DFT results

Compound & Space group & Case & Theory & Smallest eigenvalue of the on-site force-constant matrix of Re [eV/Å²] & Intermediate principal on-site spring constant k_mid of rhenium [eV/Å²] & Re self-force constant along the stiffest principal axis [eV/Å²] \\
\hline
4H-silicon carbide & P63mc & rhenium-for-silicon substitution, 4H, Si(h) site, charge state +1, 2 unpaired electrons & r²SCAN & 29.3 & 29.4 & 29.4 \\